First-principles data

formula & case & theory & remark & result \\
\hline
adsorbed CH$_3$I on Al/Ir-terminated IrAl(110) & - & r2SCAN+rVV10//rev-vdW-DF2 & the same calculation in rev-vdW-DF2 missed its lab check & E$_{ads}$ (negative if bound) -1.08 eV; energy of formation from CH$_4$(g), HI(g) and H$_2$(g) -0.35 eV \\
(101)-oriented α-cristobalite SiO$_2$ with a single-silanol surface concentration of 4.9 × 10¹⁴ cm⁻² & O atom (in C3H10NOSi; bonded to H and Si; accepting an H bond from O, donating an H bond to O) of the adsorbed product of the step O-SiMe2(NMe2)* + H2O → O-SiMe(NMe2)(OH)* + CH4 (earlier: SiMe2(NMe2)2 binds at O-H and loses NMe2 as HNMe2), surface concentration Γ = 0.61 nm⁻² & r2SCAN ΔSCF on r2SCAN+rVV10 geometries & its lab check passed, but had no case like this; the product may have lower forms & O 1s XPS peak position on a binding-energy scale zeroed at the adsorbate-free surface's vacuum level and calibrated with one measured line 538.18 eV; oxygen 1s core-electron binding energy shift (ΔCEBE) from the same level in the substrate 0.20 eV; initial-state contribution to the substrate-referenced oxygen 1s binding-energy shift -0.07 eV; O 1s XPS shift due to final-state effects, measured from the substrate's own peak 0.27 eV \\